When Ga4Se3S [Cm] (Cm order with 44% unlike pairs) is calculated with PBEsol+D3(BJ) (remark: doubtful: it includes the strain energy of another functional's geometry), the energy difference ΔE with respect to the Cm arrangement having 39% dissimilar-atom pairs is -2.383 meV atom⁻¹.